Simulation summary

Within HSE06, Pt<sub>3</sub>Ru<sub>5</sub> (No. 187) is found to have a calculated band gap of 0.00 eV.
HgNaCsS<sub>2</sub> (No. 119) was studied in HSE06, where its calculated band gap equals 1.82 eV.
NiCuBa<sub>2</sub>Ge<sub>6</sub> (No. 38) was studied in HSE06, where its calculated band gap equals 0.00 eV.
Within HSEsol, Sc2PSe (P4/mmm) is found to have a calculated band gap of 0.00 eV.